DFT results

At the transition-state theory on r²SCAN+rVV10 level, the ligand transfer F* + SiCl4 → Cl* + SiFCl3, which hands Cl to a top In atom (originally bonded to 6 F; already with 2 Cl in place of as many F) on (01-12) facet of InF3 (A = 1.17 nm² per surface cell) (remark: this method missed its lab check on barriers; a higher saddle may lie on the way; the saddle covers only a later part of the step) shows a log10 of the reaction rate per free site (s⁻¹) from the gas at 1 Torr and 150 °C of -10.0, a log10 of the reaction rate per free site (s⁻¹) from the gas at 1 Torr and 250 °C of -7.9, a log10 of the reaction rate per free site (s⁻¹) from the gas at 1 Torr and 350 °C of -6.4, a log10 of the rate constant (s⁻¹) from the adsorbed state at 150 °C of -3.4, a log10 of the rate constant (s⁻¹) from the adsorbed state at 250 °C of -0.3 and a log10 of the rate constant (s⁻¹) from the adsorbed state at 350 °C of 1.8.